DFT-HSE06 predicts that an interstitial Cr atom in antimonselite (Sb2Se3) (μ_i = μ_i(pure element) for every species) (remark: a lower state may be missing; a hybrid suits this metal reservoir poorly; not checked against measurements) has a defect formation energy E^f for a mid-gap Fermi level of -0.47 eV, a stable charge state q at midgap E_F of 2 e, an E_f(q = +3, E_F = E_VBM) of -2.55 eV, an E_f(q = +2, E_F = E_VBM) of -1.91 eV, an E_f(q = 0, E_F = E_VBM) of 0.43 eV and an E_f(q = -1, E_F = E_VBM) of 1.68 eV.